DFT results

Al5Au2Y (Immm, #71) | DFT (r2SCAN) | nearest neighbours (Au–Al) 2.53 Å | nearest neighbours (Y–Au) 3.08 Å
InPtLa4 (F-43m, #216) | DFT (r2SCAN) | net spin moment (with spin-orbit coupling) 0.88 μB per formula unit
Al2SiTe (I-42d, #122) | r2SCAN+rVV10 shifted to the HSE06 gap | calculated onset above band gap 0.95 eV | onset of direct absorption at 10 per μm 2.97 eV | direct absorption at 589 nm 0.028 per μm | efficiency of an ideal solar cell 0.5 μm thick by direct absorption 7.8 %
Y2O2CN2 (P-3m1, #164) | DFT (r2SCAN) | hole mass (in the ab plane) 3.0 m_e | hole mass (along c) 3.5 m_e
Rb3Ce(BO3)2 (P-3m1) | r2SCAN+U | electron density of states mass 0.44 m_e | effective density of conduction states at 300 K 7.4e+18 per cm³ | distance to the next conduction band of its spin 0.80 eV | distance to the conduction bottom of the other spin 0.03 eV | hole density of states mass 27 m_e | effective density of valence states at 300 K 3.5e+21 per cm³
Au6SrGe2 (P4/mmm, #123) | hybrid DFT (HSE06) | calculated band gap 0.00 eV
Al10MgO16 (R3m, #160) | DFT (r2SCAN) | gap slope with pressure 45.2 meV/GPa | calculated gap slope with log volume -9.39 eV | hydrostatic bulk modulus 208 GPa
Ga7Ir2Mg3 (C2/c, #15) | DFT (r2SCAN) | states at the Fermi level per eV per atom of its element (Ir 5d) 0.46 | states at the Fermi level per eV per atom of its element (Ga 4s) 0.061 | states at the Fermi level per eV per atom of its element (Ga 4p) 0.33
WFr2F7 (C2/c, #15) | r2SCAN+U | volume 19.6 Å³/atom
ZnY8Te4S3 (R-3m, #166) | r2SCAN+rVV10 | resistivity times mean free path along worst axis 42.8 ×10⁻¹⁶ Ω m²
V3La2Si4 (P2_1/c, #14) | DFT (r2SCAN) | largest spin moment within a sphere 1.71 μB | best other order less best altermagnet -45 meV per magnetic atom
Pd6AuZn (C2/m) | DFT (r2SCAN) | states at the Fermi level per eV per atom of its element (Pd 4d) 1.11 | states at the Fermi level per eV per atom of its element (Au 5d) 0.26 | states at the Fermi level per eV per atom of its element (Zn 3d) 0.006
V6MgO5F19 (P1, #1) | hybrid DFT (HSE06) | sizes of the largest moments within atomic spheres (V) 0.74 μB
MnF5 (P2_1, #4) | r2SCAN+U+rVV10 | nearest neighbours (Mn–F) 1.69 Å
Ru3Sc4Ge (R-3m, #166) | DFT (r2SCAN) | absorption of a small sphere in water (400 to 700 nm) 14 μm²/μm³ | absorption of a small sphere in water (700 to 1350 nm) 5.6 μm²/μm³
AlCo2Er2 (Immm, #71) | DFT (r2SCAN) | elastic constant (C44) 25.3 GPa | elastic constant (C55) 43.1 GPa | elastic constant (C66) 39.5 GPa